Computed values

Mn5Ti6ZrSc4P8 in Cmm2, #35
functional: r²SCAN+rVV10
remark: doubtful: it includes the strain energy of another functional's geometry
Sc2Zr3Ti3P4–Sc2Ti3Mn3P4 mixing energy (Pmm2 endmembers as reference): -32.70 meV per atom

MnTi3Zr2Sc2P4 in Cmm2, #35
functional: r²SCAN+rVV10
remark: doubtful: it includes the strain energy of another functional's geometry
Sc2Zr3Ti3P4–Sc2Ti3Mn3P4 mixing energy (Pmm2 endmembers as reference): -14.42 meV per atom